formula & case & theory & remark & charge state stable throughout the band gap of amorphous InGaZnO$_4$ [e] \\
\hline
an O vacancy with added 2 H near the interface of amorphous HfO2 on amorphous InGaZnO4 & 0.8 Å into the amorphous InGaZnO4 from interface 1 & r2SCAN & one site in one model; shallow levels aren't counted; the passivant doesn't stay bonded at the defect; includes a wider rearrangement of the stack & 4 \\
H_i at the a-SiO$_2$/a-InGaZnO$_4$ interface (model no. 2) & d = 0.2 Å from interface 1 into a-InGaZnO$_4$, bonding: 1 O (q = +1), 1 In + 1 Zn (q = -1) & HISS & one site in one model; shallow levels aren't counted; includes a wider rearrangement of the stack & 1 \\
tungsten on the gallium site with added fluorine near the interface of a-Al$_2$O$_3$ on a-InGaZnO$_4$ & d$_{int}$ = 6.7 Å (in a-InGaZnO$_4$, from interface #1) & HSE06 & one site in one model; shallow levels aren't counted; includes a wider rearrangement of the stack & 2 \\